{"formula": "iPrOH adsorbed on bare InP(110)", "case": "molecular adsorption, coverage 0.68 nm⁻²", "xc": "r²SCAN+rVV10", "shortest O(adsorbate)-In(surface) bond length [Å]": 2.31, "largest Δr(C–O) upon adsorption [Å]": 0.027, "largest Δr(O–H) upon adsorption [Å]": 0.020}
{"formula": "acetylacetone (enol) adsorbed on bare bixbyite In2O3(111)", "case": "molecular adsorption, coverage 0.56 nm⁻²", "xc": "r²SCAN+rVV10", "remark": "at best metastable, as a reacted form is lower in r2SCAN+rVV10", "shortest O(adsorbate)-In(surface) bond length [Å]": 2.18, "shortest C(adsorbate)-O(surface) bond length [Å]": 1.44, "largest Δr(C–O) upon adsorption [Å]": 0.152, "largest change in d(C–C) from the free to the adsorbed molecule [Å]": 0.120}